| Compound | System | Method | Remark | Infrared intensity per cell for polarization perpendicular to the surface [km/mol] |
|---|---|---|---|---|
| hydroxylated (101) face of α-cristobalite SiO2 with 4.9 OH nm⁻² present as single silanols | band of the rock of CH3 bonded to C (the highest in wavenumber of 5 such; one mode per cell) at the reacting site after the step O-HfCl3* + tBuOH → O-HfCl2(OtBu)* + HCl (earlier: HfCl4 binds at O-H and loses Cl as HCl), 1.6 nm² cell | r2SCAN+rVV10 | not checked against measurements; the product may have lower forms | 7.9 |